calcium gold germanide (CaAu11Ge) (C2/m, #12) was studied in r²SCAN, where its imaginary dielectric function ε_2 (interband only) at 3 eV equals 8.9 and its imaginary dielectric function ε_2 (interband only) at 5 eV equals 5.2.
Ca4Rh7P6 (Im-3m) was studied in r²SCAN, where its imaginary dielectric function ε_2 (interband only) at 0.5 eV equals 32, its imaginary dielectric function ε_2 (interband only) at 0.75 eV equals 39, its imaginary dielectric function ε_2 (interband only) at 1 eV equals 33, its imaginary dielectric function ε_2 (interband only) at 1.25 eV equals 28, its imaginary dielectric function ε_2 (interband only) at 1.5 eV equals 28 and its imaginary dielectric function ε_2 (interband only) at 2 eV equals 23.
NbFeCo (Imma) was studied in r²SCAN, where its imaginary dielectric function ε_2 (interband only) at 0.5 eV equals 107, its imaginary dielectric function ε_2 (interband only) at 0.75 eV equals 67, its imaginary dielectric function ε_2 (interband only) at 1 eV equals 38, its imaginary dielectric function ε_2 (interband only) at 1.25 eV equals 35, its imaginary dielectric function ε_2 (interband only) at 1.5 eV equals 34 and its imaginary dielectric function ε_2 (interband only) at 2 eV equals 31.
the Hf-Mn compound Hf4Mn (I4/m, #87) was studied in r²SCAN, where its imaginary dielectric function ε_2 (interband only) at 3 eV equals 20 and its imaginary dielectric function ε_2 (interband only) at 5 eV equals 8.9.
Within r²SCAN, the Au-Ga-Sn compound Au4Ga2Sn (Cmmm, #65) is found to have an imaginary dielectric function ε_2 (interband only) at 3 eV of 8.6 and an imaginary dielectric function ε_2 (interband only) at 5 eV of 4.9.
Within r²SCAN, Ba5In4 (C2/m) is found to have an imaginary dielectric function ε_2 (interband only) at 0.5 eV of 29, an imaginary dielectric function ε_2 (interband only) at 0.75 eV of 24, an imaginary dielectric function ε_2 (interband only) at 1 eV of 25, an imaginary dielectric function ε_2 (interband only) at 1.25 eV of 21, an imaginary dielectric function ε_2 (interband only) at 1.5 eV of 18 and an imaginary dielectric function ε_2 (interband only) at 2 eV of 15.
MgPt2Ga (I4/mmm) was studied in r²SCAN, where its imaginary dielectric function ε_2 (interband only) at 0.5 eV equals 12, its imaginary dielectric function ε_2 (interband only) at 0.75 eV equals 26, its imaginary dielectric function ε_2 (interband only) at 1 eV equals 24, its imaginary dielectric function ε_2 (interband only) at 1.25 eV equals 18, its imaginary dielectric function ε_2 (interband only) at 1.5 eV equals 14 and its imaginary dielectric function ε_2 (interband only) at 2 eV equals 10.
Within r²SCAN, Ti3PO (Cmcm, #63) is found to have an imaginary dielectric function ε_2 (interband only) at 3 eV of 12 and an imaginary dielectric function ε_2 (interband only) at 5 eV of 10.
CuAu2Zn (P4/mmm) was studied in r²SCAN, where its imaginary dielectric function ε_2 (interband only) at 0.5 eV equals 48, its imaginary dielectric function ε_2 (interband only) at 0.75 eV equals 21, its imaginary dielectric function ε_2 (interband only) at 1 eV equals 7.6, its imaginary dielectric function ε_2 (interband only) at 1.25 eV equals 3.6, its imaginary dielectric function ε_2 (interband only) at 1.5 eV equals 2.2 and its imaginary dielectric function ε_2 (interband only) at 2 eV equals 2.0.
costibite CoSbS was studied in r²SCAN, where its imaginary dielectric function ε_2 (interband only) at 0.5 eV equals 0.00, its imaginary dielectric function ε_2 (interband only) at 0.75 eV equals 0.47, its imaginary dielectric function ε_2 (interband only) at 1 eV equals 2.0, its imaginary dielectric function ε_2 (interband only) at 1.25 eV equals 6.3, its imaginary dielectric function ε_2 (interband only) at 1.5 eV equals 13 and its imaginary dielectric function ε_2 (interband only) at 2 eV equals 20.
the Ti-Fe compound TiFe (Pm-3m, #221) was studied in r²SCAN, where its imaginary dielectric function ε_2 (interband only) at 0.5 eV equals 16, its imaginary dielectric function ε_2 (interband only) at 0.75 eV equals 18, its imaginary dielectric function ε_2 (interband only) at 1 eV equals 18, its imaginary dielectric function ε_2 (interband only) at 1.25 eV equals 17, its imaginary dielectric function ε_2 (interband only) at 1.5 eV equals 21 and its imaginary dielectric function ε_2 (interband only) at 2 eV equals 39.
the Mg-In compound MgIn19 (P4/mmm, #123) was studied in r²SCAN, where its imaginary dielectric function ε_2 (interband only) at 0.5 eV equals 157, its imaginary dielectric function ε_2 (interband only) at 0.75 eV equals 64, its imaginary dielectric function ε_2 (interband only) at 1 eV equals 43, its imaginary dielectric function ε_2 (interband only) at 1.25 eV equals 39, its imaginary dielectric function ε_2 (interband only) at 1.5 eV equals 40 and its imaginary dielectric function ε_2 (interband only) at 2 eV equals 14.